{"compound": "AlGaN2", "space_group": "#156", "system": "P3m1 atomic arrangement with 38% mixed pairs", "method": "LDA", "remark": "doubtful: it includes the strain energy of another functional's geometry", "relative energy vs. the P3m1 ordering with 25% heteroatomic pairs [meV atom⁻¹]": 0.095}
{"compound": "TiSiC2", "space_group": "#186", "method": "rev-vdW-DF2", "remark": "doubtful: it includes the strain energy of another functional's geometry", "relative energy vs. the P3m1 ordering with 25% heteroatomic pairs [meV atom⁻¹]": 55.89}
{"compound": "CdZnS2", "space_group": "P3m1", "system": "P3m1 order with 12% unlike pairs", "method": "GGA-PBE", "relative energy vs. the P3m1 ordering with 25% heteroatomic pairs [meV atom⁻¹]": -0.124}
{"compound": "TaSiC2", "space_group": "#186", "system": "P3m1 atomic arrangement with 50% mixed pairs", "method": "PET-OMAD-S (machine-learned potential)", "relative energy vs. the P3m1 ordering with 25% heteroatomic pairs [meV atom⁻¹]": 66.06}